Calculated properties

crystal & symmetry & functional & electron density of states mass [m_e] & effective density of conduction states at 300 K [per cm³] & distance to the next conduction band [eV] & hole mass [m_e] & hole density of states mass [m_e] & effective density of valence states at 300 K [per cm³] \\
\hline
orthorhombic CuS$_3$Br & Pmna, #53 & DFT (r2SCAN) & 1.5 & 4.4e+19 & 0.00 & 2.5 & 2.7 & 1.1e+20 \\